Computed values

crystal, space group, method, remark, mixing enthalpy with respect to C2/m Y5Si2O12 and C2/m La5Si2O12 [meV atom⁻¹]
La4YSi2O12, "Cm, monoclinic", hybrid DFT (HSE06), doubtful: the cell and its end members may not have kept one structure, 2.777